DFT results

Compound & Space group & Case & expt. & Functional & Remark & Result \\
\hline
YScIn2N4 & R-3m & +0.8% uniaxial strain along [0001] & - & HSE & - & calculated lowest direct band-gap energy E_dir 3.056 eV \\
MgSnBr6 & R-3 & -1.5% biaxial strain in the (0001) plane & - & evGW@r2SCAN & - & calculated lowest direct band-gap energy E_dir 3.533 eV \\
LiRbS & No. 129 & - & - & RS-DDH & - & calculated lowest direct band-gap energy E_dir 4.646 eV \\
ordered ZnS₀.₂₅Se₀.₇₅ & No. 156 & ε_biax = -0.5% in the (0001) plane & - & evGW@r2SCAN & - & calculated lowest direct band-gap energy E_dir 3.094 eV \\
ordered YSc₀.₅In₀.₅N₂ & No. 47 & at a pressure of 2.5 GPa & - & GGA-PBEsol & - & calculated lowest direct band-gap energy E_dir 0.609 eV \\
gallium antimonate & No. 216 & - & - & WC & - & calculated lowest direct band-gap energy E_dir 1.217 eV \\
MgCa₂AsSb & No. 36 & - & - & r²SCAN & - & calculated lowest direct band-gap energy E_dir 1.530 eV \\
2H-stannic sulfide & No. 164 & -2% [1-100] uniaxial strain & unstrained SnS2 (CdI2 type (C6), P-3m1): smallest direct gap = 2.88 eV (direct transition, optical absorption) & r2SCAN+D3(BJ) & - & calculated lowest direct band-gap energy E_dir 2.232 eV \\
GeSi₅ & No. 156 & - & - & HSE & - & calculated lowest direct band-gap energy E_dir 2.201 eV \\
SnTiO3 & P21/m & - & - & SCAN & - & calculated lowest direct band-gap energy E_dir 2.457 eV \\
InCl₂Br & No. 12 & shear strain of +3% between the [010] and [001] directions & - & HSE06+D3 & - & calculated lowest direct band-gap energy E_dir 4.587 eV; strain energy 1.097 meV per atom; shear component of the stress tensor 0.146 GPa \\
LiIBr2 & P63/mmc & +1% uniaxial strain along [1-100] & - & HSE & - & calculated lowest direct band-gap energy E_dir 1.772 eV \\
TaLi₇O₆ & No. 146 & ε_biax = -1.2% in the (0001) plane & - & HSE & - & calculated lowest direct band-gap energy E_dir 5.991 eV \\
In₂Sc₂YN₅ & No. 166 & - & - & WC & - & calculated lowest direct band-gap energy E_dir 1.730 eV \\
TaScN₂ & No. 194 & - & - & HSE & doubtful & calculated lowest direct band-gap energy E_dir 0.334 eV \\
Ge₂Si & No. 156 & ε_biax = -1.5% in the (0001) plane & - & GW (G0W0 from HSE06) & - & calculated lowest direct band-gap energy E_dir 1.936 eV \\